DFT-HSE06 run on orthorhombic ScTi₂N in Cmmm finished: incompressibility = 131 GPa
MACE-MPA-0 (machine-learned potential) run on orthorhombic Mg₃Mn₂FePt₆ in Cmmm (remark: not the ground state) finished: incompressibility = 144 GPa
PET-OMat-S (machine-learned potential) run on monoclinic ordered Ba₀.₅Sr₀.₅SnTe₂ in P2/m finished: incompressibility = 34 GPa
PET-MAD-S 1.6 (machine-learned potential) run on TaNb2Au6 in R-3m finished: incompressibility = 172 GPa